Calculated properties

Q: What does SevenNet-0 (machine-learned potential) give for ZrWGe in #62 (remark: doubtful: it relaxed to a cell whose proportions differ from the given one's by over 8%)?
A: The Hill shear modulus is 38.65 GPa, the Hill Young's modulus E_H is 107.6 GPa, the Voigt-Reuss-Hill Poisson ratio ν_VRH is 0.392, the polycrystalline longitudinal sound velocity is 4.496 km/s, the aggregate shear-wave velocity V_S is 1.898 km/s and the Debye temperature from elastic wave velocities is 244.1 K.

Q: What does GFN1-xTB (tight binding) give for Si2Ge3C3 in Cm?
A: The Hill shear modulus is 75.07 GPa, the Hill Young's modulus E_H is 189.6 GPa, the Voigt-Reuss-Hill Poisson ratio ν_VRH is 0.263, the estimated Vickers hardness (empirical correlation) is 11.34 GPa, the polycrystalline longitudinal sound velocity is 7.278 km/s and the aggregate shear-wave velocity V_S is 4.128 km/s.

Q: What does Stillinger-Weber (force field) give for ordered Hg0.25Zn0.75S0.25Se0.75 in #8?
A: The Hill shear modulus is 28.00 GPa, the Hill Young's modulus E_H is 74.01 GPa, the Voigt-Reuss-Hill Poisson ratio ν_VRH is 0.322, the polycrystalline longitudinal sound velocity is 4.238 km/s, the aggregate shear-wave velocity V_S is 2.174 km/s and the Debye temperature from elastic wave velocities is 253.7 K.

Q: What does PET-OMat-S (machine-learned potential) give for FeOsAl4 in #26?
A: The Hill shear modulus is 74.48 GPa, the Hill Young's modulus E_H is 191.2 GPa, the highest phonon frequency at q = 0 for the cell used in the calculation is 431.6 1/cm, the Voigt-Reuss-Hill Poisson ratio ν_VRH is 0.283, the polycrystalline longitudinal sound velocity is 5.862 km/s and the aggregate shear-wave velocity V_S is 3.223 km/s.

Task: estimate the PET-OMat-S (machine-learned potential) result for Au2CuZn4 in #166.
Answer: Hill shear modulus 9.92 GPa, Hill Young's modulus E_H 28.76 GPa, C11 119.1 GPa, C12 101.4 GPa, C13 75.98 GPa and C33 119.0 GPa

Task: estimate the SOGGA result for ordered Hf0.5Zr0.5Si0.5Ge0.5O4 in #119.
Answer: Hill shear modulus 96.22 GPa, Hill Young's modulus E_H 252.0 GPa, C11 394.3 GPa, C12 79.08 GPa, C13 148.3 GPa and C33 467.0 GPa

Q: What does MACE-MPA-0 (machine-learned potential) give for Ti2VPt in #40?
A: The Hill shear modulus is 73.24 GPa, the Hill Young's modulus E_H is 191.9 GPa, the highest phonon frequency at q = 0 for the cell used in the calculation is 320.4 1/cm, the energy relative to the composition-weighted average of Ti3Pt and V3Pt in their Pm-3n forms is 4.819 meV per atom, the Voigt-Reuss-Hill Poisson ratio ν_VRH is 0.310 and the polycrystalline longitudinal sound velocity is 5.357 km/s.

Task: estimate the MACE-MPA-0 (machine-learned potential) result for Zr4SeS3 in I4mm.
Answer: Hill shear modulus 50.59 GPa, Hill Young's modulus E_H 127.8 GPa, highest phonon frequency at q = 0 for the cell used in the calculation 257.5 1/cm, energy relative to the composition-weighted average of ZrS and ZrSe in their P4/nmm forms 19.49 meV per atom, Voigt-Reuss-Hill Poisson ratio ν_VRH 0.264 and polycrystalline longitudinal sound velocity 5.164 km/s

Task: estimate the PET-OMat-S (machine-learned potential) result for stannite CuZn2InS4.
Answer: Hill shear modulus 29.88 GPa, Hill Young's modulus E_H 78.11 GPa, C11 91.24 GPa, C12 55.33 GPa, C13 55.63 GPa and C33 91.53 GPa

Q: What does PET-MAD-S 1.6+D3(BJ) (machine-learned potential) give for Pt3PdS8 in #166?
A: The Hill shear modulus is 27.26 GPa, the Hill Young's modulus E_H is 70.89 GPa, the C11 is 145.3 GPa, the C12 is 56.01 GPa, the C13 is 23.47 GPa and the C33 is 75.98 GPa.

Task: estimate the SevenNet-l3i5 (machine-learned potential) result for Zr3Fe2Rh in #123.
Answer: Hill shear modulus 11.14 GPa, Hill Young's modulus E_H 32.65 GPa, C11 209.2 GPa, C12 131.1 GPa, C13 136.9 GPa and C33 209.0 GPa

Q: What does MACE-MPA-0 (machine-learned potential) give for NbNi2Al5 in I4/mmm?
A: The Hill shear modulus is 92.94 GPa, the Hill Young's modulus E_H is 231.0 GPa, the C11 is 244.6 GPa, the C12 is 78.32 GPa, the C13 is 107.8 GPa and the C33 is 279.6 GPa.